DFT results

| Crystal | Case | Functional | Remark | X-ray absorption onset E_onset at the O K edge (0.25 Mb criterion) [eV] | O K-edge absorption centroid position in the 528–548 eV window [eV] | Photon energy at the only peak of the oxygen K-edge X-ray absorption spectrum [eV] |
|---|---|---|---|---|---|---|
| non-crystalline InGaZnO4 | mean spectrum of 8 random O atoms, quenched, defect-free, sample ID 8, 1 eV broadening applied, energy calibrant: measured ZnO peak | LAK with a full core hole on r2SCAN geometries | such values missed their lab check; a learned potential made the glass | 532.15 | 538.70 | 534.5 |